Simulation summary

- AuAlS2 (space group P6_3/mmc, no. 194): DFT (r2SCAN) gap slope with pressure -34.1 meV/GPa, theoretical gap slope with log volume 2.66 eV, theoretical least direct gap slope with log volume 1.27 eV, hydrostatic bulk modulus 78.2 GPa
- Cs2OsO2Cl4 (space group I4/mmm, no. 139): r2SCAN+rVV10 gap slope with pressure -143 meV/GPa, theoretical gap slope with log volume 2.08 eV, theoretical least direct gap slope with log volume 2.08 eV, hydrostatic bulk modulus 14.5 GPa
- LuAlO3 (space group P6_3/mmc, no. 194): DFT (r2SCAN) gap slope with pressure 28.9 meV/GPa, theoretical gap slope with log volume -5.76 eV, theoretical least direct gap slope with log volume -5.72 eV, hydrostatic bulk modulus 199 GPa
- Se (space group P3_221, no. 154): r2SCAN+rVV10 gap slope with pressure -113 meV/GPa, theoretical gap slope with log volume 1.63 eV, theoretical least direct gap slope with log volume 1.95 eV, hydrostatic bulk modulus 14.5 GPa [lab value: Se (hexagonal, P3121): bulk modulus 7.9 GPa (piston displacement)]
- Cu2HfSeS2 (space group C2/m, no. 12): DFT (r2SCAN) gap slope with pressure -58.7 meV/GPa, theoretical gap slope with log volume 2.69 eV, theoretical least direct gap slope with log volume 0.54 eV, hydrostatic bulk modulus 45.9 GPa
- NaClO2·3H2O (space group P-1, no. 2): r2SCAN+rVV10 gap slope with pressure 58.6 meV/GPa, theoretical gap slope with log volume -0.95 eV, theoretical least direct gap slope with log volume -1.26 eV, hydrostatic bulk modulus 16.2 GPa
- Al2S3 (space group Cc, no. 9): DFT (r2SCAN) gap slope with pressure -85.4 meV/GPa, theoretical gap slope with log volume 3.25 eV, theoretical least direct gap slope with log volume 3.25 eV, hydrostatic bulk modulus 38.1 GPa
- Sr16Cu8O23 (space group P-1): DFT (r2SCAN) gap slope with pressure 5.6 meV/GPa, theoretical gap slope with log volume -0.56 eV, log moment slope with log volume 0.20, hydrostatic bulk modulus 101 GPa
- SrCa2As2 (space group P-3m1): r2SCAN+rVV10 gap slope with pressure -35.0 meV/GPa, theoretical gap slope with log volume 1.40 eV, hydrostatic bulk modulus 40.1 GPa
- Ta2Ru2SbAs (space group Pm, no. 6): DFT (r2SCAN) gap slope with pressure -4.7 meV/GPa, theoretical gap slope with log volume 0.92 eV, theoretical least direct gap slope with log volume 0.01 eV, hydrostatic bulk modulus 198 GPa
- C8H8ClN3S (space group P-1, no. 2): r2SCAN+rVV10 gap slope with pressure 0.1 meV/GPa, theoretical gap slope with log volume 0.00 eV, theoretical least direct gap slope with log volume 0.51 eV, hydrostatic bulk modulus 12.0 GPa
- C13H12N2O3 (space group P-1): r2SCAN+rVV10 gap slope with pressure -170 meV/GPa, theoretical gap slope with log volume 2.25 eV, theoretical least direct gap slope with log volume 2.39 eV, hydrostatic bulk modulus 13.2 GPa
- C9H12N2O2S (space group P2_1, no. 4): r2SCAN+rVV10 gap slope with pressure -111 meV/GPa, theoretical gap slope with log volume 1.38 eV, theoretical least direct gap slope with log volume 0.98 eV, hydrostatic bulk modulus 12.4 GPa
- La2ScCrS6 (space group P2_1/c, no. 14): DFT (r2SCAN) gap slope with pressure 7.6 meV/GPa, theoretical gap slope with log volume -0.62 eV, theoretical least direct gap slope with log volume -0.62 eV, log moment slope with log volume 0.32, hydrostatic bulk modulus 82.3 GPa
- BaGa2Te2Se2 (space group Cccm, no. 66): r2SCAN+rVV10 gap slope with pressure -46.9 meV/GPa, theoretical gap slope with log volume 1.32 eV, theoretical least direct gap slope with log volume 0.92 eV, hydrostatic bulk modulus 28.1 GPa
- FeC6N2H4Br2 (space group Pmc2_1, no. 26): r2SCAN+rVV10 gap slope with pressure -74.9 meV/GPa, theoretical gap slope with log volume 1.08 eV, theoretical least direct gap slope with log volume 0.67 eV, log moment slope with log volume 0.01, hydrostatic bulk modulus 14.4 GPa
- C24H16Cd2N14O6 (space group P-1): r2SCAN+rVV10 gap slope with pressure 50.5 meV/GPa, theoretical gap slope with log volume -0.74 eV, theoretical least direct gap slope with log volume -0.83 eV, hydrostatic bulk modulus 14.6 GPa
- monoclinic Ag2Mo2O7 (space group P2_1/c, no. 14): DFT (r2SCAN) gap slope with pressure -50.6 meV/GPa, theoretical gap slope with log volume 3.27 eV, theoretical least direct gap slope with log volume 3.30 eV, hydrostatic bulk modulus 64.7 GPa
- CaCuN (space group P4_2/mmc, no. 131): DFT (r2SCAN) gap slope with pressure -8.0 meV/GPa, theoretical gap slope with log volume 0.79 eV, theoretical least direct gap slope with log volume 1.99 eV, hydrostatic bulk modulus 98.7 GPa
- ZnCoFe4O8 (space group F-43m, no. 216): r2SCAN+U gap slope with pressure -19.6 meV/GPa, theoretical gap slope with log volume 3.61 eV, theoretical least direct gap slope with log volume 1.53 eV, log moment slope with log volume 0.07, hydrostatic bulk modulus 184 GPa
- BaSrAg2Se2F2 (space group P4mm, no. 99): DFT (r2SCAN) gap slope with pressure 46.3 meV/GPa, theoretical gap slope with log volume -2.54 eV, theoretical least direct gap slope with log volume -2.54 eV, hydrostatic bulk modulus 54.9 GPa
- K2Hg3Sn2S8 (space group Aea2): r2SCAN+rVV10 gap slope with pressure -117 meV/GPa, theoretical gap slope with log volume 2.42 eV, theoretical least direct gap slope with log volume 0.88 eV, hydrostatic bulk modulus 20.7 GPa
- alpha-NaNH2 (space group Fddd, no. 70): DFT (r2SCAN) gap slope with pressure 145 meV/GPa, theoretical gap slope with log volume -1.34 eV, theoretical least direct gap slope with log volume -1.38 eV, hydrostatic bulk modulus 9.3 GPa
- La2CuCoO6 (space group R-3): r2SCAN+U gap slope with pressure 1.6 meV/GPa, theoretical gap slope with log volume -0.28 eV, theoretical least direct gap slope with log volume -1.10 eV, log moment slope with log volume 0.19, hydrostatic bulk modulus 179 GPa